[PBEsol] tetragonal BeMgSn2As4 (beryllium magnesium tin arsenide) [I-42m, #121]: elastic stiffness constant C44 = 39.97 GPa, VRH Poisson's ratio = 0.283, polycrystalline longitudinal sound velocity = 4.527 km s⁻¹, polycrystalline transverse sound velocity = 2.490 km s⁻¹, elastic Debye temperature θ_D = 284.7 K
[r2SCAN] orthorhombic Mg1 S3 Te2 Zn4 [Imm2, #44], -1% uniaxial strain parallel to [100]: strain energy = 0.577 meV atom⁻¹, axial stress under uniaxial loading (tensile positive) = -0.789 GPa